First-principles data

BPS$_4$ in #23, p-type transport | r²SCAN with spin–orbit coupling | Seebeck coefficient at 300 K (doping 1e+18 per cm³): 640 μV/K | Seebeck coefficient at 300 K (doping 1e+19 per cm³): 442 μV/K | Seebeck coefficient at 300 K (doping 1e+20 per cm³): 250 μV/K | Seebeck coefficient at 300 K (doping 1e+21 per cm³): 85 μV/K
CuMo2SbO8 in C2/c, electrons | r²SCAN with spin–orbit coupling (remark: The undoped crystal's own electrons and holes change the coefficient by 10 μV/K or more up to 10¹⁸ per cm³ at 600 K and up to 10²⁰ at 900 K, and the second set's often at heavier doping and lower temperature too. Those values hang on the gap, and on giving electrons and holes the same relaxation time. r2SCAN usually makes a gap too narrow. HSE06 gives these bands a gap of 1.51 eV) | Seebeck coefficient at 300 K (doping 1e+18 per cm³): -658 μV/K | Seebeck coefficient at 300 K (doping 1e+19 per cm³): -460 μV/K | Seebeck coefficient at 300 K (doping 1e+20 per cm³): -264 μV/K | Seebeck coefficient at 300 K (doping 1e+21 per cm³): -98 μV/K
Ti(SeO$_3$)$_2$ in #14, conduction electrons | r²SCAN with spin–orbit coupling | Seebeck coefficient at 300 K (doping 1e+18 per cm³): -673 μV/K | Seebeck coefficient at 300 K (doping 1e+19 per cm³): -475 μV/K | Seebeck coefficient at 300 K (doping 1e+20 per cm³): -286 μV/K | Seebeck coefficient at 300 K (doping 1e+21 per cm³): -124 μV/K
KSmTe$_2$ in #166, conduction electrons | HSE06 hybrid DFT | Seebeck coefficient at 300 K (doping 1e+18 per cm³): -523 μV/K | Seebeck coefficient at 300 K (doping 1e+19 per cm³): -326 μV/K | Seebeck coefficient at 300 K (doping 1e+20 per cm³): -146 μV/K | Seebeck coefficient at 300 K (doping 1e+21 per cm³): -42 μV/K
TlInS$_2$-III in #194, conduction electrons | r²SCAN with spin–orbit coupling (remark: The undoped crystal's own electrons and holes change the coefficient by 10 μV/K or more up to 10¹⁸ per cm³ at 600 K and up to 10¹⁹ at 900 K, and the second set's often at heavier doping and lower temperature too. Those values hang on the gap, and on giving electrons and holes the same relaxation time. r2SCAN usually makes a gap too narrow. HSE06 gives these bands a gap of 0.82 eV) | Seebeck coefficient at 300 K (doping 1e+18 per cm³): -416 μV/K | Seebeck coefficient at 300 K (doping 1e+19 per cm³): -224 μV/K | Seebeck coefficient at 300 K (doping 1e+20 per cm³): -74 μV/K
Y6UO12 in R-3, electrons | r²SCAN with spin–orbit coupling (remark: The electrons are so heavy that they may hop rather than move in bands, which the calculation assumes) | Seebeck coefficient at 300 K (doping 1e+18 per cm³): -754 μV/K | Seebeck coefficient at 300 K (doping 1e+19 per cm³): -556 μV/K | Seebeck coefficient at 300 K (doping 1e+20 per cm³): -356 μV/K | Seebeck coefficient at 300 K (doping 1e+21 per cm³): -148 μV/K
TeSe$_2$ in #166, p-type transport | r²SCAN with spin–orbit coupling (remark: The undoped crystal's own electrons and holes change the coefficient by 10 μV/K or more up to 10¹⁹ per cm³ at 300 K, up to 10²⁰ at 600 K and up to 10²⁰ at 900 K, and the second set's often at heavier doping and lower temperature too. Those values, of which some even have their sign reversed, hang on the gap, and on giving electrons and holes the same relaxation time. r2SCAN usually makes a gap too narrow. HSE06 gives these bands a gap of 0.32 eV) | Seebeck coefficient at 300 K (doping 1e+18 per cm³): 172 μV/K | Seebeck coefficient at 300 K (doping 1e+19 per cm³): 376 μV/K | Seebeck coefficient at 300 K (doping 1e+20 per cm³): 191 μV/K | Seebeck coefficient at 300 K (doping 1e+21 per cm³): 44 μV/K
SiTe$_2$ in #122, conduction electrons | r²SCAN with spin–orbit coupling (remark: The undoped crystal's own electrons and holes change the coefficient by 10 μV/K or more up to 10¹⁸ per cm³ at 900 K, and the second set's often at heavier doping and lower temperature too. Those values hang on the gap, and on giving electrons and holes the same relaxation time. r2SCAN usually makes a gap too narrow. HSE06 gives these bands a gap of 1.35 eV) | Seebeck coefficient at 300 K (doping 1e+18 per cm³): -455 μV/K | Seebeck coefficient at 300 K (doping 1e+19 per cm³): -265 μV/K | Seebeck coefficient at 300 K (doping 1e+20 per cm³): -107 μV/K | Seebeck coefficient at 300 K (doping 1e+21 per cm³): -26 μV/K
Re4Si7 in Cm, electrons | HSE06 with spin–orbit coupling | Seebeck coefficient at 300 K (doping 1e+18 per cm³): -431 μV/K | Seebeck coefficient at 300 K (doping 1e+19 per cm³): -247 μV/K | Seebeck coefficient at 300 K (doping 1e+20 per cm³): -106 μV/K | Seebeck coefficient at 300 K (doping 1e+21 per cm³): -17 μV/K
CdInSbTe in R3m, holes | HSE06 with spin–orbit coupling | Seebeck coefficient at 300 K (doping 1e+18 per cm³): 327 μV/K | Seebeck coefficient at 300 K (doping 1e+19 per cm³): 166 μV/K | Seebeck coefficient at 300 K (doping 1e+20 per cm³): 79 μV/K
BaIn2(P2O7)2 in C2/c, holes | HSE06 with spin–orbit coupling (remark: The holes are so heavy that they may hop rather than move in bands, which the calculation assumes) | Seebeck coefficient at 300 K (doping 1e+18 per cm³): 710 μV/K | Seebeck coefficient at 300 K (doping 1e+19 per cm³): 512 μV/K | Seebeck coefficient at 300 K (doping 1e+20 per cm³): 314 μV/K | Seebeck coefficient at 300 K (doping 1e+21 per cm³): 124 μV/K
LaPdSb in #194, p-type transport | HSE06 with spin–orbit coupling | Seebeck coefficient at 300 K (doping 1e+18 per cm³): -23 μV/K | Seebeck coefficient at 300 K (doping 1e+19 per cm³): -22 μV/K | Seebeck coefficient at 300 K (doping 1e+20 per cm³): -5 μV/K
ThCu2Si2 in I4/mmm, electrons | r²SCAN with spin–orbit coupling (remark: The undoped crystal's own electrons and holes change the coefficient by 10 μV/K or more up to 10²¹ per cm³ at 300 K, up to 10²¹ at 600 K and up to 10²¹ at 900 K, and the second set's often at heavier doping and lower temperature too. Those values, of which some even have their sign reversed, hang on the overlap, and on giving electrons and holes the same relaxation time. r2SCAN can close a real gap) | Seebeck coefficient at 300 K (doping 1e+18 per cm³): 3 μV/K | Seebeck coefficient at 300 K (doping 1e+19 per cm³): 3 μV/K | Seebeck coefficient at 300 K (doping 1e+20 per cm³): 3 μV/K | Seebeck coefficient at 300 K (doping 1e+21 per cm³): -2 μV/K
K$_4$UO$_5$ in #2, conduction electrons | r²SCAN with spin–orbit coupling (remark: The electrons are so heavy that they may hop rather than move in bands, which the calculation assumes) | Seebeck coefficient at 300 K (doping 1e+18 per cm³): -745 μV/K | Seebeck coefficient at 300 K (doping 1e+19 per cm³): -546 μV/K | Seebeck coefficient at 300 K (doping 1e+20 per cm³): -347 μV/K | Seebeck coefficient at 300 K (doping 1e+21 per cm³): -134 μV/K
AgAsSeO$_6$ in #149, p-type transport | r²SCAN with spin–orbit coupling (remark: The undoped crystal's own electrons and holes change the coefficient by 10 μV/K or more up to 10¹⁸ per cm³ at 600 K and up to 10¹⁹ at 900 K, and the second set's often at heavier doping and lower temperature too. Those values, of which some even have their sign reversed, hang on the gap, and on giving electrons and holes the same relaxation time. r2SCAN usually makes a gap too narrow. HSE06 gives these bands a gap of 1.97 eV) | Seebeck coefficient at 300 K (doping 1e+18 per cm³): 747 μV/K | Seebeck coefficient at 300 K (doping 1e+19 per cm³): 549 μV/K | Seebeck coefficient at 300 K (doping 1e+20 per cm³): 352 μV/K | Seebeck coefficient at 300 K (doping 1e+21 per cm³): 166 μV/K
Cu$_3$AsO$_4$ in #121, conduction electrons | r²SCAN with spin–orbit coupling (remark: The undoped crystal's own electrons and holes change the coefficient by 10 μV/K or more up to 10²⁰ per cm³ at 300 K, up to 10²¹ at 600 K and up to 10²¹ at 900 K, and the second set's often at heavier doping and lower temperature too. Those values hang on the overlap, and on giving electrons and holes the same relaxation time. r2SCAN can close a real gap. HSE06 gives these bands a gap of 0.39 eV) | Seebeck coefficient at 300 K (doping 1e+18 per cm³): -17 μV/K | Seebeck coefficient at 300 K (doping 1e+19 per cm³): -17 μV/K | Seebeck coefficient at 300 K (doping 1e+20 per cm³): -20 μV/K | Seebeck coefficient at 300 K (doping 1e+21 per cm³): -36 μV/K